Q: What does r²SCAN give for Li2HgSiSe4 in Pmn21?
A: The average electron effective mass is 0.22 m₀.

Q: What does PBEsol give for tetragonal In2BP2As in I-4m2, no. 119?
A: The B_0 is 80 GPa.

Task: estimate the r²SCAN result for monoclinic MnNi6 in C2/m, no. 12 (using the MnFe6 cell parameters).
Answer: total magnetic moment per atom 1.04 μ_B/atom

Q: What does AM05 give for orthorhombic Lu2RhCuGe4 in Amm2, no. 38?
A: The calculated band-gap energy is 0.00 eV.

Q: What does HSEsol give for tetragonal Sc4RuCo in I422, no. 97 (at p = 4 GPa)?
A: The elastic constant C33 is 223.7 GPa, the elastic constant C44 is 3.42 GPa, the Poisson's ratio from the Hill-averaged bulk and shear moduli is 0.415, the longitudinal sound velocity v_l (polycrystalline) is 5.270 km s⁻¹, the polycrystalline shear wave velocity is 2.004 km s⁻¹ and the θ_D from the mean sound velocity is 258.2 K.

Task: estimate the B3PW91 result for orthorhombic La3NdTe4Cl4 in Fmm2, no. 42.
Answer: max. atomic spin moment m_s 2.890 μB

Q: What does WC give for Pd3In in Pm-3m?
A: The elastic constant C44 is 76.52 GPa, the Poisson's ratio from the Hill-averaged bulk and shear moduli is 0.375, the longitudinal sound velocity v_l (polycrystalline) is 4.485 km s⁻¹, the polycrystalline shear wave velocity is 2.007 km s⁻¹ and the θ_D from the mean sound velocity is 268.8 K.

Task: estimate the r²SCAN result for Ba2WCuO6 in I4/mmm (+2% biaxial strain in the (001) plane, other dimensions held).
Answer: total magnetic moment per atom 0.10 μ_B/atom

Q: What does r²SCAN give for CaMgTi4O8 in Amm2?
A: The V/N is 10.2 Å³/atom.

Q: What does LC-ωPBE give for rhombohedral LiOsF6 in R-3, no. 148?
A: The max. atomic spin moment m_s is 2.427 μB.

Task: estimate the MACE-MPA-0 (machine-learned potential) result for orthorhombic Cr4Mn3Ru in Pmmm, no. 47.
Answer: frequency of the lowest Γ-point optical mode (negative values denote imaginary frequencies) 67.35 cm^-1

Task: estimate the PBEsol result for cubic Ti2Co in Fd-3m, no. 227.
Answer: D(E) averaged from about 0.4 eV below to about 0.4 eV above E_F 1.268 states/eV per atom

Q: What does WC give for tetragonal TiZnCd2 in P4/mmm, no. 123 (remark: without LO-TO splitting)?
A: The highest optical phonon frequency at Γ is 238 cm^-1.

Q: What does PBEsol give for cubic Mg2SiSe4 in Fd-3m, no. 227 (remark: without LO-TO splitting)?
A: The highest optical phonon frequency at Γ is 387 cm^-1.

Q: What does r²SCAN give for triclinic MnPd4 in P-1, no. 2 (uniaxial strain ∥ [010]: +0.5%)?
A: The D(E) averaged from about 0.4 eV below to about 0.4 eV above E_F is 0.975 states/eV per atom, the max. atomic spin moment m_s is 4.189 μB, the ΔE vs. the undeformed cell is 0.207 meV per atom and the uniaxial tensile stress (negative in compression) is 0.755 GPa.

Task: estimate the r²SCAN result for monoclinic Ba4PtAu in C2/m, no. 12.
Answer: D(E) averaged from about 0.2 eV below to about 0.2 eV above E_F 0.701 states/eV per atom